DFT results

When the metal atom (of those within 4 Å) whose 1s level changes most at interstitial H (charge +1) in amorphous Ga-Zn oxide (Ga:Zn = 2:1) is calculated with LAK on r²SCAN geometries (remark: such values missed their lab check; a learned potential made the glass; some sites include a lasting rearrangement of the glass), the magnitude of the ⁶⁷Zn quadrupole coupling constant C_Q, averaged over 13 sites where the metal is Zn is 26.5 MHz, the ⁶⁷Zn C_Q magnitude (min of 13 Zn sites) is 10.9 MHz, the maximum magnitude of the ⁶⁷Zn quadrupolar coupling constant C_Q over 13 sites where that atom is Zn is 43.6 MHz, the standard deviation (1σ) of the magnitude of the ⁶⁷Zn quadrupolar coupling constant C_Q over 13 Zn sites is 8.9 MHz, the mean absolute ⁷¹Ga quadrupolar coupling constant C_Q over 19 sites where that atom is Ga is 18.8 MHz and the ⁷¹Ga QCC magnitude (C_Q), min. of 19 sites where the metal is Ga is 6.6 MHz.